First-principles data

TiNbCN (P4/mmm, #123) was studied in DFT-PBEsol (remark: without LO-TO splitting), where its ω_max(Γ) equals 613 1/cm. Within PET-OMAD-S (machine-learned potential), fluorite magnesium fluoride (-3% [110] uniaxial strain, lateral dimensions fixed) is found to have a lowest optical phonon frequency at Γ (imaginary shown as negative) of 253.4 1/cm.